{"compound": "Cs₂SrMgSb₂", "space_group": "Ibam, orthorhombic", "method": "r²SCAN+rVV10", "volume [Å³/atom]": 41}
{"compound": "Tl₅Mg₃Br₁₂", "space_group": "P6̄2m, hexagonal", "method": "r²SCAN+rVV10", "reflectance (450 nm) [%]": 13, "reflectance (550 nm) [%]": 12, "reflectance (633 nm) [%]": 10, "reflectance (650 nm) [%]": 10}
{"compound": "C₁₅H₁₈ClNO₄S", "space_group": "P2₁, monoclinic", "method": "r²SCAN+rVV10 shifted to the HSE06 gap", "onset of direct absorption at 1 per μm [eV]": 5.01, "calculated onset above band gap [eV]": 0.05, "onset of direct absorption at 10 per μm [eV]": 5.06, "direct absorption at 589 nm [per μm]": 0.00, "efficiency of an ideal solar cell 0.5 μm thick by direct absorption [%]": 0.0}
{"compound": "V3CrB4", "space_group": "Pmm2", "method": "r²SCAN", "absorption of a small sphere in water (400 to 700 nm) [μm²/μm³]": 13, "absorption of a small sphere in water (700 to 1350 nm) [μm²/μm³]": 4.3}
{"compound": "YPd4", "space_group": "I4/m", "method": "r²SCAN", "bulk modulus [GPa]": 139}
{"compound": "HfCrIn₅", "space_group": "P4/mmm, tetragonal", "method": "r²SCAN", "resistivity times mean free path along worst axis [×10⁻¹⁶ Ω m²]": 45.0}
{"compound": "C₂₀H₁₄F₄I₂N₂O₄", "space_group": "P1̄, triclinic", "method": "r²SCAN+rVV10", "electrons per atom (filled shells, C 2p)": 2.6, "band centre from the valence band top (filled shells, C 2p) [eV]": -5.41, "electrons per atom (filled shells, H 1s)": 0.7, "band centre from the valence band top (filled shells, H 1s) [eV]": -5.81, "electrons per atom (filled shells, O 2p)": 4.4, "band centre from the valence band top (filled shells, O 2p) [eV]": -4.03}
{"compound": "C₁₄H₁₈F₆N₂O₂", "space_group": "P1̄, triclinic", "method": "HSE06", "calculated band gap [eV]": 5.6}
{"compound": "C₃H₆N₈Na₂O₄", "space_group": "P1̄, triclinic", "method": "r²SCAN+rVV10", "electron effective mass [m_e]": 12.00}
{"compound": "Y₂CoPdC", "space_group": "P4/mmm, tetragonal", "method": "r²SCAN", "remark": "metallic, and in good metals electrons carry most of the heat", "electronic thermal conductivity by Wiedemann Franz at 300 K [W/(m K)]": 59, "bulk over shear modulus": 2.04, "longitudinal sound speed [km/s]": 5.37, "transverse sound speed [km/s]": 2.92, "mean sound speed [km/s]": 3.26, "Debye temperature [K]": 372, "minimum lattice thermal conductivity [W/(m K)]": 0.92}
{"compound": "Ca₆Zn₅In", "space_group": "Cmmm, orthorhombic", "method": "r²SCAN", "volume [Å³/atom]": 25}
{"compound": "Ir₄Ag₂B₃", "space_group": "Amm2, orthorhombic", "method": "r²SCAN", "states at the Fermi level [per eV per atom]": 0.30}
{"compound": "YCuPH", "space_group": "P4/nmm, tetragonal", "method": "r²SCAN", "field gradient Vzz (P) [×10²¹ V/m²]": 2.24, "field gradient's asymmetry (P)": 0.00, "field gradient Vzz (H) [×10²¹ V/m²]": -0.01}
{"compound": "BaCuUS₄", "space_group": "P2₁/m, monoclinic", "method": "r²SCAN", "magnetic moment [μB/atom]": 0.0}
{"compound": "BeCrSnF₆", "space_group": "P1, triclinic", "method": "r²SCAN+U+rVV10", "mean Bader charge (Be) [e]": 1.78, "mean Bader charge (Cr) [e]": 1.61, "mean Bader charge (Sn) [e]": 1.65, "mean Bader charge (F) [e]": -0.84}
{"compound": "Ca₃MnTa₃N₈", "space_group": "R3̄m, rhombohedral", "method": "r²SCAN", "nearest neighbours (Mn–N) [Å]": 2.07, "nearest neighbours (Ta–N) [Å]": 2.11, "nearest neighbours (Ca–N) [Å]": 2.40}
{"compound": "CsGaS₃", "space_group": "P2₁/c, monoclinic", "method": "r²SCAN+rVV10", "quadrupole coupling size (Ga) [MHz]": 8.37, "highest NQR line (Ga) [MHz]": 4.61}
{"compound": "MnNiGe", "space_group": "P-62m", "method": "r²SCAN", "mean Bader basin volume (Mn) [Å³]": 11.4, "mean Bader basin volume (Ni) [Å³]": 12.5, "mean Bader basin volume (Ge) [Å³]": 15.8}
{"compound": "MgPd₃Ag₂", "space_group": "Cmmm, orthorhombic", "method": "r²SCAN", "mean interband ε2 from 800 to 2500 nm": 23}
{"compound": "Ba₅Re₃O₁₅Cl", "space_group": "P6₃cm, hexagonal", "method": "r²SCAN shifted to the HSE06 gap", "onset of direct absorption at 1 per μm [eV]": 4.19, "calculated onset above band gap [eV]": 0.07, "onset of direct absorption at 10 per μm [eV]": 4.82, "direct absorption at 589 nm [per μm]": 0.00, "efficiency of an ideal solar cell 0.5 μm thick by direct absorption [%]": 0.0}
{"compound": "Y₂ScHfP₄", "space_group": "P2/m, monoclinic", "method": "r²SCAN", "states at the Fermi level per eV per atom of its element (Y 4d)": 0.25, "states at the Fermi level per eV per atom of its element (Sc 3d)": 0.26, "states at the Fermi level per eV per atom of its element (Hf 5d)": 0.40, "states at the Fermi level per eV per atom of its element (P 3p)": 0.074}
{"compound": "Ra2SrSe3", "space_group": "P-3m1", "method": "r²SCAN+rVV10", "nearest neighbours (Sr–Se) [Å]": 3.19, "nearest neighbours (Ra–Se) [Å]": 3.37}
{"compound": "PbCuF₄", "space_group": "I4/mcm, tetragonal", "method": "r²SCAN+U", "electrons per atom (filled shells, F 2p)": 5.7, "band centre from the valence band top (filled shells, F 2p) [eV]": -3.14}
{"compound": "BaY₃Ru", "space_group": "Pmma, orthorhombic", "method": "r²SCAN", "site moments (Ba) [μB]": 0.10, "site moments (Ru) [μB]": -0.03}